## Si: the Si(001) surface with 1 C, 1 Si, 1 Sn and 2 H added, structure bc6720
PBEsol results
energy from the start: -2.11 eV

## HfO2: monoclinic HfO2 with 3 H added, in charge state +1, structure 74d034
DFT (r2SCAN) results
energy from the start: -0.22 eV